BEEF-vdW on rev-vdW-DF2 geometries predicts that an ordered monolayer of the amine C8H19N (R-NH2 → RNH2*, R = octyl) on unmodified nickel (111) (remark: not checked against measurements; a small difference, which magnifies errors) has a reaction energy ΔEr per molecule inserted into the monolayer (from 3.85 to 4.81 molecules/nm², negative if downhill) of -1.6 eV. optB88-vdW on rev-vdW-DF2 geometries gives an ordered monolayer of the carboxylic acid C7H6O2 (R-COOH → RCOO* + ½ H2, R = phenyl) on unmodified palladium (111) (remark: not checked against measurements; r2SCAN+rVV10's magnetism here may be an artefact; a small difference, which magnifies errors) a reaction energy ΔEr per molecule inserted into the monolayer (from 3.81 to 4.36 molecules/nm², negative if downhill) of -1.0 eV. rev-vdW-DF2 predicts that an ordered monolayer of the thiol C7H8S (R-SH → RS* + ½ H2, R = benzyl) on unmodified aluminum (111) (remark: not checked against measurements; a thicker slab binds a little more weakly; a small difference, which magnifies errors) has a reaction energy ΔEr per molecule inserted into the monolayer (from 3.63 to 4.15 molecules/nm², negative if downhill) of -1.4 eV and a reaction energy ΔEr per molecule inserted into the monolayer (from 4.15 to 4.84 molecules/nm², negative if downhill) of -1.4 eV. r2SCAN+rVV10 on rev-vdW-DF2 geometries gives an ordered monolayer of the alkyne C20H38 (R-C≡CH → RCC* + ½ H2, R = octadecyl) on unmodified tantalum (110) (remark: not checked against measurements; a small difference, which magnifies errors) a reaction energy ΔEr per molecule inserted into the monolayer (from 3.72 to 4.35 molecules/nm², negative if downhill) of -5.6 eV and a reaction energy ΔEr per molecule inserted into the monolayer (from 4.35 to 5.21 molecules/nm², negative if downhill) of -5.3 eV.